Calculations on H<sub>2</sub>AlI<sub>5</sub> [P1] with rVV10 yield a reciprocal of the direction-averaged inverse hole effective mass of 0.831 m_e, a Voigt–Reuss–Hill shear modulus of 5.98 GPa, a modulus of elasticity (Hill average) of 14.89 GPa and a ν (Hill average) of 0.244.